* pristine m-ZrO2(001), ordered monolayer of the carboxylic acid C7H6O2 (R-COOH → RCOO* + H*, R = phenyl, H* on a surface anion), coverage 3.73 molecules nm⁻², 1 per surface cell: r2SCAN+rVV10 on rev-vdW-DF2 geometries (remark: not checked against measurements; the surface may rebuild to a lower form; includes a rearrangement of the surface) reaction energy per molecule (from the uncoated surface and the gas, negative if favourable) -2.86 eV
* bare Nb(110), ordered monolayer of the thiol C6H6S (R-SH → RS* + ½ H2, R = phenyl), 5.21 molecules per nm², 2 per cell: optB88-vdW on rev-vdW-DF2 geometries (remark: not checked against measurements) reaction energy per molecule (from the uncoated surface and the gas, negative if favourable) -2.91 eV